Simulation summary

crystal & case & method & remark & minimum Rh-Rh bond length between adsorbate and surface [angstrom] & Rh-C bond length of the adsorbed species [angstrom] & C-O bond length of the adsorbed species [angstrom] \\
\hline
Rh(CO)$_2$ on O/Rh(111) at an O precoverage of 9.9 atoms/nm² & 1.01 nm² cell & rev-vdW-DF2 & the search may have missed a lower arrangement of the layer & 2.79 & 1.85 & 1.15 \\